Computed values

compound  space group  case  functional  average surface formation energy [J/m²]  offset of occupied surface levels above the VB edge [eV]  mean tensile surface stress averaged over in-plane directions [N/m]
CLiNaO3(011) surface  P1, #1  terminated by Li over Li and O and, on the other side, terminated by Na over Na and O  r²SCAN  0.62  0.36  0.7